Simulation summary

VRuBi (P4/nmm); r2SCAN+rVV10; ΔH$_{f}$ -0.10 eV/atom
La$_{3}$SnO$_{2}$ (I4/mmm); r²SCAN; calculated band-gap energy (incl. SOC) 0.00 eV
Ba2ZnSe2F2 (P-4m2); r²SCAN; CBM effective mass 0.34 m_0
Y$_{3}$Ni$_{3}$Ir (Cmcm); r²SCAN; lightness (L*) 80; a* value 0.00; CIELAB b* 1; chroma (C*$_{ab}$) 1
C$_{17}$H$_{10}$BrNO$_{4}$ (P2$_{1}$); r2SCAN+rVV10 shifted to the HSE06 gap; principal refractive index at 589 nm (26° from a) 1.82; refractive index n along [010] at λ = 589 nm 1.88; refractive index at 589 nm at 29° to the c axis 1.98
TaCoB (Pmmn); r²SCAN; mean Ta Bader volume 12.0 Å^3; mean Co Bader volume 10.7 Å^3; mean B Bader volume 9.8 Å^3
CeNpSbN$_{2}$ (I4mm); r²SCAN; magnetic moment on the cerium atom 0.12 Bohr magnetons; magnetic moment on the antimony atom -0.06 Bohr magnetons; magnetic moment on the nitrogen atom -0.13 Bohr magnetons
KPu$_{2}$Br$_{8}$ (P-1); r2SCAN+rVV10; ΔH$_{f}$ -1.77 eV/atom
Mn$_{3}$GaC (Pm-3m); r²SCAN; average QTAIM charge of Mn 0.72 e; average QTAIM charge of Ga -0.47 e; average QTAIM charge of C -1.70 e
Ba$_{2}$SbS$_{3}$ (Immm); r2SCAN+rVV10; ratio of absorption cross-section to particle volume for a small sphere suspended in water at wavelengths of 400 to 700 nm 10 μm²/μm³; ratio of absorption cross-section to particle volume for a small sphere suspended in water at wavelengths of 700 to 1350 nm 13 μm²/μm³
LaZnGe (P6$_{3}$/mmc); r²SCAN; V/N 23.2 Å3/atom
SrFe$_{2}$Al$_{3}$ (Cmcm); r²SCAN; average QTAIM charge of Sr 1.30 e; average QTAIM charge of Fe -1.41 e; average QTAIM charge of Al 0.51 e
UIrGa$_{5}$ (P4/mmm); r²SCAN; density 10.2 g/cm³
Sr$_{3}$ScSn$_{6}$ (R-3c); r²SCAN; electric field gradient V$_{zz}$ at Sr 1.20 ×10²¹ V/m²; asymmetry parameter of the electric field gradient at Sr 0.99; magnitude of e²qQ/h at the Sr site 8.84 MHz; frequency of the uppermost Sr NQR line 1.35 MHz; electric field gradient V$_{zz}$ at Sc -0.22 ×10²¹ V/m²; asymmetry parameter of the electric field gradient at Sc 0.00
C$_{6}$H$_{4}$BF$_{3}$N$_{2}$Se (P-1); r2SCAN+rVV10; C$_{11}$ 31.7 GPa; C$_{12}$ 12.6 GPa; C$_{13}$ 10.1 GPa; C$_{22}$ 20.9 GPa; C$_{23}$ 5.4 GPa; C$_{33}$ 29.5 GPa
Pd$_{4}$Ag$_{2}$Au$_{3}$ (C2/m); r²SCAN; average QTAIM charge of Pd 0.01 e; average QTAIM charge of Ag 0.22 e; average QTAIM charge of Au -0.16 e
La$_{4}$AuGaO (Cmcm); r²SCAN; N(E$_{F}$) including spin-orbit coupling 0.28 per eV per atom
Cu4Au3Ga2 (C2/m); r²SCAN; mean Cu Bader volume 11.8 Å^3; mean Au Bader volume 19.0 Å^3; mean Ga Bader volume 12.3 Å^3
VAlGe (P4/nmm); r²SCAN; 4p orbital population per Ge atom (occupied states) 3.1; germanium 4p band centre (filled states only, Fermi level at zero) -4.20 eV
TaWO$_{4}$ (Cmmm); r2SCAN+U shifted to the HSE06 gap; calculated offset of the absorption onset above the band gap 1.53 eV; direct absorption onset at α = 10 μm⁻¹ 2.28 eV; direct-transition absorption coefficient α(589 nm) 1.5 per μm; theoretical maximum power conversion efficiency of a 0.5 μm thick solar cell from direct absorption 5.1 %
Ca$_{2}$Pd$_{3}$ZnSn$_{4}$ (P-4m2); r²SCAN; N(E$_{F}$) including spin-orbit coupling 0.42 per eV per atom
Cu$_{6}$AgZn$_{12}$ (R-3); r²SCAN; hyperbolic spectral bandwidth Δ(ħω) 0.00 eV; mean imaginary part of the interband dielectric function from 800 to 2500 nm 12
Pt$_{2}$TiGa (P6$_{3}$/mmc); r²SCAN; calculated band gap 0.00 eV
CaAu$_{8}$Sn$_{3}$ (R3m); r²SCAN; average QTAIM charge of Ca 1.49 e; average QTAIM charge of Au -0.35 e; average QTAIM charge of Sn 0.43 e
InGa$_{3}$Sn$_{3}$ (R-3), 119Sn Mössbauer effect; r²SCAN; Sn isomer shift δ (vs. CaSnO$_{3}$ or SnO$_{2}$) 2.74 mm/s; Sn quadrupole splitting -0.21 mm/s; electric field gradient V$_{zz}$ at Sn 2.33 ×10²¹ V/m²; asymmetry parameter of the electric field gradient at Sn 0.80
LaAsP (P2$_{1}$/c); r²SCAN; V/N 24.2 Å3/atom
Tl2ZrI4Br2 (C2/m); HSE06; calculated direct band gap 2.56 eV; calculated band-gap energy (incl. SOC) 2.42 eV; calculated minimum vertical band gap in the presence of SOC 2.44 eV
Ni$_{3}$Zn$_{2}$Ga$_{2}$ (R-3m); r²SCAN; d$_{NN}$(Ni–Ga) 2.35 Å; d$_{NN}$(Ni–Zn) 2.47 Å
ScMgPdPt (P4mm); r²SCAN; electric field gradient V$_{zz}$ at Sc 0.85 ×10²¹ V/m²; asymmetry parameter of the electric field gradient at Sc 0.00; magnitude of e²qQ/h at the Sc site 4.51 MHz; frequency of the uppermost Sc NQR line 0.966 MHz; electric field gradient V$_{zz}$ at Mg 0.21 ×10²¹ V/m²; asymmetry parameter of the electric field gradient at Mg 0.00
NbMnSb (F-43m); r²SCAN; V/N 18.8 Å3/atom
TiVS$_{3}$ (P2$_{1}$/m); r²SCAN; partial DOS of Ti 3d states at E$_{F}$ per eV and Ti atom 0.82; partial DOS of V 3d states at E$_{F}$ per eV and V atom 0.23; partial DOS of S 3p states at E$_{F}$ per eV and S atom 0.049
Cs3HSe2O8 (C2/c); r²SCAN; pressure coefficient of the band gap dE_g/dP 90.0 meV/GPa; calculated hydrostatic deformation potential of the gap (dE_g/dlnV) -1.85 eV; calculated volume deformation potential of the minimum direct band gap -1.85 eV; incompressibility K 20.6 GPa